Computed values

a bilayer of α-In2Se3-type In2S3 (fourfold side down) sliding from AbBcA BaAcB to AbBcA CbBaC stacking (sites lettered from the bottom, anions in capitals) was studied in r²SCAN+rVV10 (remark: not checked against measurements; rough, as the gap is nearly or fully closed; a layer's own planes slip at some shifts, so it may keep its form only by symmetry; a change to the β form may be easier than sliding), where its sliding barrier (out of AbBcA BaAcB stacking) equals 21.12 meV per unit cell, its sliding barrier per area (out of AbBcA BaAcB stacking) equals 1.630 meV/Å² and its sliding barrier (out of AbBcA CbBaC stacking) equals 20.33 meV per unit cell.